Cd5SeTe4 (space group Imm2) / r2SCAN / volume 33.9 Å³/atom
L12 AgCu3 (space group Pm-3m), +2% biaxial strain in the (001) plane, other dimensions held / rVV10 (remark: doubtful) / mean Fermi velocity 8.524 10⁵ m/s
litharge (plumbous oxide) / vdW-DF-cx (remark: doubtful: the reference from which the result counts may be unsound) / energy relative to the Cmce structure 16.63 meV/atom
Cd2Mg2S3Te (space group P3m1) / HSE06 / computed smallest direct gap 1.276 eV
AlAsIn3Sb3 (space group Pmmm), +1.6% uniaxial strain along [100], other dimensions held / PBE / computed band gap 0.00 eV
Cs2Au2Br5Cl (space group Fmm2), +1.5% biaxial strain in the (001) plane / PET-OMat-S (machine-learned potential) / energy relative to the unstrained cell 1.157 meV/atom / mean in-plane stress, positive in tension 0.309 GPa
GeSnTe2 (space group P4/mmm) / RPBE / computed band gap 0.00 eV
NbZn3 (space group Pm-3m), on the lattice of MnZn3 / MACE-MPA-0 (machine-learned potential) / bulk modulus 225 GPa
CdAg (space group P-6m2) / LDA / density of states within about 0.2 eV of the Fermi level 0.295 states/eV per atom / mean Fermi velocity 12.60 10⁵ m/s
CCr2Ge MAX phase (space group P63/mmc) / PBEsol / computed band gap 0.00 eV; vs measured: band gap 0 eV (Cr2AlC type, a metal, no gap)
rubidium hexabromoantimonate(IV) (Rb2SbBr6) (space group Fm-3m), -3% biaxial strain in the (001) plane / PBEsol / computed band gap 0.00 eV
CdHg2Te3 (space group C2), +1.5% uniaxial strain along [100], other dimensions held / PBE+D4 / computed band gap 0.46 eV